[rev-vdW-DF2] Ti(N(CH3)2)2Cl2 adsorbed on Si-terminated C54-TiSi2(111) precovered with 8.8 Si per nm², 1.36 nm² cell: smallest bond length between N of the adsorbate and Si of the surface = 1.89 Å, longest titanium-nitrogen bond length in the adsorbate = 2.14 Å, longest carbon-nitrogen bond length in the adsorbate = 1.50 Å, longest titanium-chlorine bond length in the adsorbate = 2.25 Å